Simulation summary

A top Ba atom (originally bonded to 7 F) carrying 2 Me2amd (the surface has 2 F fewer; Me2amd = N,N'-dimethylacetamidinate) on BaF2(111) (1.48 nm² cell) was studied in r2SCAN+rVV10, where its Bader charge of the Ba atom equals 1.67 e, its total Bader charge of the ligands equals -1.63 e, its outward displacement of the Ba atom equals 0.13 Å, its length of the Ba atom's shortest bond to the surface equals 2.61 Å and its number of the Ba atom's remaining bonds to the surface equals 5.

Within r2SCAN meta-GGA, Ba on Zn's site in MgZn7Se8 (F-43m) (an ordered alloy, on the 4b site with 4 Se neighbours at a mean 2.47 Å) is found to have a Bader charge of the Ba atom (defect charge 0) of 1.41 e.